## tetragonal Hf₀.₅Zr₀.₅O₂:Ti (P42/nmc, Ti at 12.5% of cations), in-plane lattice fixed to the polar phase's (111) plane at 0% biaxial strain, most stable orientation of this phase, one Hf₁₄Zr₁₄Ti₄O₆₄ special quasirandom structure
HSE06 on r2SCAN+rVV10 geometries results
remark: not checked against measurements; the tetragonal cell is distorted, and is tetragonal only on average
shift of the highest occupied level from its position in the polar Pca2_1 film, using anion alignment: -0.12 eV
CBM position referenced to the CBM of the polar Pca21 film, using anion alignment: 0.15 eV

## an N vacancy with added 2 H near the interface of Al2SiO5 on GaN(0001), 1.5 Å into the GaN from interface 1, the Ga face, (0001), of GaN against Al2SiO5
HSE results
remark: one site in one model; the passivant doesn't stay bonded at the defect; the defect moves or rebonds away from this site; includes a wider rearrangement of the stack; an unsure charge correction; this method missed its lab check
trap energy ET − EV for the +5/+3 transition, with respect to the GaN valence band: 1.52 eV